PBEsol gives O diffusion along the Σ9 (221)[1-10] symmetric tilt grain boundary in fcc Rh (remark: the same calculation in r2SCAN missed its lab check) a solute segregation energy from the preferred site in bulk rhodium (negative for binding) of -1.23 eV.